compound  symmetry  theory  result
Sr2Pd4SnSb3  P-4m2  r2SCAN meta-GGA  unscreened Drude plasma energy 4.61 eV; minimum Drude plasma frequency over polarization directions 3.62 eV; lowest plasmon energy 12.75 eV; Q_LSP (−ε′/ε″) at 633 nm 0.86; solar-weighted absorptance of an optically thick sample 39 %; luminous transmittance T_lum for a 10 nm thin film 55 %
calcium hexafluoroplatinate  C2/m  HSE06 hybrid DFT  theoretical smallest valence-to-conduction band separation at the same k-point 4.90 eV; theoretical band-gap energy (incl. SOC) 4.68 eV; theoretical smallest same-k valence-to-conduction gap with SOC 4.68 eV
Sr3Ca7Pt4  C2/m  r2SCAN meta-GGA  product of resistivity and electron mean free path along the least favourable axis 46.9 ×10⁻¹⁶ Ω m²
Y6GeSi2S3  C2/m  r2SCAN meta-GGA  Y 4d projected DOS at the Fermi level (states/eV per Y atom) 0.21; Ge 4s projected DOS at the Fermi level (states/eV per Ge atom) 0.001; Ge 4p projected DOS at the Fermi level (states/eV per Ge atom) 0.30; Si 3p projected DOS at the Fermi level (states/eV per Si atom) 0.28; S 3p projected DOS at the Fermi level (states/eV per S atom) 0.044
KTl2ReBr8  P2/m  HSE06 hybrid DFT  theoretical E_g (one spin channel) 1.65 eV
Cu2ZnIn  P4/mmm  r2SCAN meta-GGA  number of electrons in occupied 3d states per Cu atom 9.8; occupied Cu 3d band center relative to the Fermi level -3.64 eV; number of electrons in occupied 3d states per Zn atom 10; occupied Zn 3d band center relative to the Fermi level -7.95 eV; number of electrons in occupied 5s states per In atom 1.2; occupied In 5s band center relative to the Fermi level -6.56 eV
Ho2RhGe2  C2/m  r2SCAN meta-GGA  ω_p 2.87 eV; RMS Fermi velocity 4.02 ×10⁵ m/s; figure of merit ρ_0λ 26.3 ×10⁻¹⁶ Ω m²; min. plasma freq. 2.28 eV; highest plasma frequency ω_p in any direction 3.51 eV; ρλ along the most favorable axis 20.4 ×10⁻¹⁶ Ω m²
LuBiO3  R3c  r²SCAN shifted to the HSE06 gap + SOC  refractive index extrapolated to infinite wavelength 2.20; optical permittivity ε_opt 4.85; refractive index at 589 nm 2.30; Δn (long-wavelength limit) 0.036; birefringence at 589 nm 0.049; reciprocal dispersive power 17